DFT results

## ZrSi2-type hafnium disilicide
hybrid DFT (HSE06) results
remark: not checked against measurements
ρλ along the a axis at constant λ: 20.0 ×10⁻¹⁶ Ω m²
product of bulk resistivity and electron mean free path for current along b, with constant mean free path: 41.6 ×10⁻¹⁶ Ω m²
c-axis ρ₀λ figure of merit in the constant-mean-free-path approximation: 16.5 ×10⁻¹⁶ Ω m²
direction-averaged ρ₀λ product (constant mean free path approximation): 22.3 ×10⁻¹⁶ Ω m²

## the gas-phase reaction TiHCl3 → TiCl2 + HCl
r²SCAN-D4//PBE0-D3(BJ) results
remark: not checked against measurements; the saddle lies below the separated products; the program warned about an electronic state; the products need a change of spin
one-step activation enthalpy at 298 K: 235.9 kJ/mol

## amorphous TiO2 with 4.1 OH per nm², full inhibitor layer of butylphosphonic acid (bound by BuPO3H2 + OH* → PC4H10O3* + H2O), 1.46 nm² cell, 3.4 molecules per nm²
r²SCAN+rVV10 results
remark: one patch of a glass that a learned potential made; some protons have moved
van der Waals surface coverage: 0.94
largest pinhole diameter: 1.8 angstrom
mean thickness of the molecular layer, from the surface to each molecule's top atom: 4.4 angstrom

## amorphous InGaZnO4, O atom (bonded to 1 In and 2 Ga at 1.79 to 2.13 Å), defect-free, quenched sample 4
HSE06 on r²SCAN geometries results
remark: such values missed their lab check; a learned potential made the glass
C_Q (e²qQ/h) of ¹⁷O: -4.43 MHz